formula; symmetry; theory; largest principal Born charge of V [e]
Sr₄CrV₃O₁₂; No. 65; derived from Berry phases for the Born charges (r2SCAN+U); 11.05
MgV2O4; I41/a; derived from Berry phases for the Born charges (r2SCAN+U); 4.92